We ran r²SCAN on C14 ScRu2(0001) (terminated by half a plane of Ru over Sc) and found that its E_surf is 2.36 J/m². When La on Hf's site next to Si on Hf's site in HfZrO4 in Pc (an ordered alloy) is calculated with PBE0, the binding energy Eb (positive means attraction) for (La_Hf–Si_Hf) (q = 0) formed from La_Hf (q = -1) + Si_Hf (q = +1) is 0.71 eV. When Ni3PtSe8 in No. 166 is calculated with r²SCAN+rVV10, the cell volume per atom is 20.1 Å³/atom. When LaIr2GaP(112) in No. 129 (terminated by P over Ir) is calculated with r²SCAN, the work function is 3.64 eV. We ran r²SCAN with HSE06 band edges on a barium vacancy in BaCu2SnS4 in No. 152 (in the growth that favours it most) (remark: further charges may be stable) and found that its defect formation energy E^f for a mid-gap Fermi level is 1.52 eV. When MgMnIn4Se8(10-11) in No. 160 (terminated by In over 4 Se) is calculated with r²SCAN+rVV10, the work function is 5.70 eV. We ran r²SCAN on the (101) surface of NiPd2 in I4/mmm (ending in half a plane of Ni over Pd) and found that its sphere-integrated magnetic moment of the topmost nickel atoms is 1.19 μ_B and its sphere-integrated magnetic moment of the topmost palladium atoms is 0.32 μ_B. When a hydrogen interstitial in K3B6O10Br in No. 160 is calculated with r²SCAN with HSE06 band edges (remark: further charges may be stable), the (1+/1−) thermodynamic transition level above the valence band edge is 3.30 eV and the (1+/1−) thermodynamic transition level below the conduction band edge is 3.35 eV.